Computed values

With LAK on r2SCAN geometries, we obtain for an In atom (neighbours O at 2.15, 2.16, 2.19, 2.20, 2.33 and 2.60 Å; nearest metal Zn at 3.16 Å; 3.96 Å from the defect) at an O vacancy holding one H (charge 0; as H on metal; the missing O was bonded to 1 In, 1 Ga and 1 Zn; nearest metals In at 2.0 Å, Zn at 2.2 Å, Ga at 2.4 Å, Zn at 3.1 Å and Zn at 3.2 Å) in amorphous oxide with a metal composition of In:Ga:Zn = 1:1:2 (remark: not checked against measurements; a learned potential made the glass; it may ionize in a larger cell; the isotropic part lacks core polarization; this form is never the stable one in HSE06) an A<sub>iso</sub>(¹¹⁵In) of 129 MHz, a ¹¹⁵In hyperfine interaction along the principal axis of weakest coupling of 127 MHz, a ¹¹⁵In A-tensor principal value (middle by absolute value) of 127 MHz and a ¹¹⁵In A-tensor principal value (largest by absolute value) of 133 MHz.

With HSE06 on r2SCAN geometries, we obtain for a Ga atom (bonded to 4 O at 1.82 to 1.86 Å) in amorphous oxide with a metal composition of In:Ga:Zn = 3:2:1 (quenched sample no. 7, free of defects) (remark: such values missed their lab check; a learned potential made the glass; the sign means little, as η is near 1) a ⁷¹Ga quadrupole coupling constant (C_Q) of 8.3 MHz.

Calculations on the gas-phase protolysis AlH(CH3)2 + (CH3)2NNH2 → Al(CH3N(CH3)NH)(CH3)2 + H2 with CCSD(T)//ωB97X-D3(BJ) yield a 298 K reaction enthalpy of -101.1 kJ mol⁻¹.

With r2SCAN, we obtain for an O atom (bonded to 2 In and 1 Zn at 1.94 to 2.15 Å) in amorphous oxide with a metal composition of In:Ga:Zn = 5:1:6 (quenched sample no. 7, free of defects) (remark: such values missed their lab check; a learned potential made the glass) a C_Q (e²qQ/h) of ¹⁷O of 4.56 MHz and a quadrupolar asymmetry of 0.48.

Calculations on Ni(acac)2(g) + HCOOH(g) → Ni(HCOO)(acac)(g) + Hacac(g) (Hacac: acetylacetone (enol), acac: acetylacetonate) with ωB97X-D3(BJ) (remark: a ground state's spin is unsure) yield a Δ<sub>r</sub>S(298 K, 1 bar) of 18.3 J/(mol K) and a zero-point energy difference (products minus reactants) of 0.3 kJ mol⁻¹.

With binary-encounter-Bethe (BEB) theory on Hartree-Fock orbitals with an ωB97M-V threshold, we obtain for gaseous ZnCl(hfac) (name: chloro(hexafluoroacetylacetonato)zinc) (remark: this method missed its lab check) a maximum of the total ionization cross section σ<sub>ion</sub>(E) for electron collisions of 19.5 Å².

With r2SCAN+rVV10, we obtain for cubic rocksalt (B1) AlN with beryllium and tin substituting 8.33% and 8.33% of the cations, respectively (σ = 0, single SQS configuration, Al<sub>40</sub>Be<sub>4</sub>Sn<sub>4</sub>N<sub>48</sub>) (remark: this method missed its lab check) an energy above the wurtzite phase of 367.2 meV per formula unit.

With HSE06 ΔSCF on r2SCAN+rVV10 geometries, we obtain for a surface O atom (bonded to 3 Zr, and to W of the adsorbate; 0.3 Å below the adsorbate-free surface's top heavy atom) beside intact adsorbed WF6 on bare monoclinic ZrO2(-111) (coverage 0.75 per nm²) (remark: its lab check passed, but had no case like this; at best metastable, as a reacted form is lower) a binding energy E<sub>b</sub> of the oxygen 1s level with respect to the vacuum level of the surface without adsorbates (calibrated to one measured line) of 537.03 eV and a ΔBE(O 1s) vs. the substrate peak of 1.85 eV.